InGaZnO4 (amorphous, quench rate = 270 K/ps), Ga atom (bonded to 5 O at 1.87 to 2.21 Å), melt-quench model no. 4, without defects | r²SCAN with semicore states (remark: such values missed their lab check; a learned potential made the glass) | nuclear quadrupole coupling constant C_Q of ⁷¹Ga: -25.6 MHz